## vanadium molybdenum silicide VMoSi2 in Pmm2, No. 25
DFT-LDA results
remark: doubtful: it includes the strain energy of another functional's geometry
E_f: -0.3 eV/atom

## Pt-Pd compound Pt5Pd in P2/m, No. 10
hybrid DFT (HSE06) results
computed VBM–CBM gap: 0.0 eV

## GeInSbTe4 in R3m, No. 160, +2% (0001) biaxial strain, out-of-plane dimension fixed
r2SCAN+rVV10 results
computed VBM–CBM gap: 0.4 eV

## scandium indium bismuth oxide ScInBiO2 in I4mm, No. 107, (001) in-plane biaxial strain of +2.4%
DFT (PBEsol) results
remark: without LO-TO splitting
highest optical phonon frequency at Γ: 515 1/cm